Rb₂Sn₂O₃ (Imma) by r2SCAN → net moment 0.00 μB per atom
BaYbSbH (P4/nmm) by r2SCAN+rVV10 → net moment 0.00 μB per atom
KAuTe (P6₃/mmc) by r2SCAN+rVV10 → net moment 0.00 μB per atom
Pb6BeI14 (R3) by rev-vdW-DF2 → net moment 0.00 μB per atom
ScZr₂Si₄Te₂ (I4/mmm) by r2SCAN → net moment 0.00 μB per atom
KSiBO₄ (I4̄) by r2SCAN → net moment 0.00 μB per atom
Sr₂Ir (I4/mcm) by PBE → net moment 0.00 μB per atom
ThCu₅Sb (P2₁/m) by r2SCAN → net moment 0.00 μB per atom
Pd₂Cu₅ (P6/mmm) by PBE → net moment 0.00 μB per atom
SrPr₃Ni₄ (P2₁/m) by r2SCAN (remark: 4f moments left out) → net moment 0.00 μB per atom
rosiaite (lead metaantimonate) by r2SCAN → net moment 0.00 μB per atom
CaLu₂S₄ (Imma) by r2SCAN → net moment 0.00 μB per atom
LiCl·H₂O (P2/c) by r2SCAN → net moment 0.00 μB per atom
CdI (C2/m) by r2SCAN+rVV10 → net moment 0.00 μB per atom
Ca26MgO27 (Fm-3m) by r2SCAN+rVV10 → net moment 0.00 μB per atom
CsSnF3 (Pm-3m) by r2SCAN → net moment 0.00 μB per atom
CsNaPd₄As₄ (Pmc2₁) by r2SCAN → net moment 0.00 μB per atom
rammelsbergite (NiAs2) (Pnnm) by r2SCAN+rVV10 → net moment 0.00 μB per atom
chalcopyrite-type zinc silicon phosphide by rev-vdW-DF2 → net moment 0.00 μB per atom
LaRhGe (P4/nmm) by r2SCAN+rVV10 → net moment 0.00 μB per atom
GdIr₂P (P6₂22) by r2SCAN (remark: the magnetic order is undecided) → net moment 1.76 μB per atom
half-Heusler MnPtBi by PBE → net moment 1.38 μB per atom
K3TiF7 (R-3m) by r2SCAN → net moment 0.00 μB per atom
DyBO3 (P-1) by r2SCAN (remark: 4f moments left out) → net moment 0.00 μB per atom